Computed values

| Formula | Space group | Case | Functional | Remark | no-phonon line energy for electron trapping by the defect in charge state 0 [eV] | Reorganisation energy λ for electron capture by a centre of charge 0 [eV] | Average phonon energy ⟨ħω⟩ for electron trapping at a defect of charge 0 [meV] | Huang–Rhys factor S (lower bound, electron capture, q = 0) | Classical electron capture barrier for charge state 0 [eV] | PL peak position for radiative electron capture by the 0 charge state [eV] |
|---|---|---|---|---|---|---|---|---|---|---|
| Ge3SiO8 | P3221 | aluminum dopant on a silicon site (Al_Si) | r²SCAN with HSE06 band edges | further charges may be stable | 3.61 | 1.21 | 70 | 17.4 | 1.19 | 2.40 |